Task: estimate the r2SCAN meta-GGA result for the (100) surface of Fe13Ge2 (P-1).
Answer: γ_surf 2.1 J m⁻²